Calculated properties

PBE run on Co3 Ni1 Si8 (Cmmm, no. 65), (010) in-plane biaxial strain of +1% finished: cell volume per atom = 13.0 Å³ per atom
LDA run on Cr1 Mn1 O4 (Cmmm, no. 65), 5 GPa finished: calculated energy band gap = 0.00 eV